Computed values

crystal & space group & functional & V/N [A^3/atom] \\
\hline
Rh$_{3}$SbTe$_{5}$ & Pnma & r²SCAN+rVV10 & 23.7 \\